Calculated properties

Formula	Theory	Remark	Formation energy when neutral (from bcc Cr, H2 gas and bcc Mo) [eV]
substitutional Cr on the Mo site with an adjacent H adatom in freestanding single-layer 2H-MoSe₂	r2SCAN+rVV10	the same atoms are lower as another defect; not checked against measurements	1.89